compound & system & method & molecular dipole [D] & ε_HOMO [eV] & theoretical HOMO–LUMO gap [eV] & ZPE [kJ mol⁻¹] & standard entropy S° at 298 K [J/(mol K)] & harmonic vibrational frequency of the most intense IR band [cm⁻¹] \\
\hline
gaseous SbCl2(hmds) & hmds: bis(trimethylsilyl)amido & PBE0-D3(BJ) & 3.55 & -7.42 & 6.08 & 608.7 & 619 & 893 \\